1. K3AgBr4 (space group Pm-3m): PET-OMAD-S (machine-learned potential) (remark: doubtful: the cell and its end members may not have kept one structure) mixing energy relative to AgBr and KBr in the Fm-3m structure 72.24 meV atom⁻¹